Computed values

the gas-phase reaction HfCpCl3 + Si(NH2)4 → Hf(NH2)CpCl2 + SiCl(NH2)3 (second reactant: a molecular model of an amino group; surface modeled: silicon nitride) was studied in CCSD(T)//ωB97X-D3(BJ) (remark: not checked against measurements; the pair has a much lower bound form, so the molecule may stay on the site instead), where its 298 K reaction enthalpy equals 43.9 kJ/mol. the gas-phase silylation Ru(C2H5)Cp(CO)2 + SiHCl3 → Ru(SiCl3)Cp(CO)2 + C2H6 was studied in r²SCAN-D4//ωB97X-D3(BJ) (remark: not checked against measurements), where its 298 K reaction enthalpy equals -155.0 kJ/mol. Within ωB97M(2)//PBE0-D3(BJ), the gas-phase reaction SiI(CH3)3 → Si(CH3)3 + I (remark: not checked against measurements) is found to have a ΔH_298K of reaction of 345.3 kJ/mol. Within PW6B95-D3(BJ)//ωB97X-D3(BJ), the gas-phase ligand exchange Pt(MeCp)(CH3)3 + SiH2Cl2 → Pt(MeCp)(CH3)2Cl + SiH2ClCH3 (remark: not checked against measurements) is found to have a 298 K reaction enthalpy of 9.8 kJ/mol.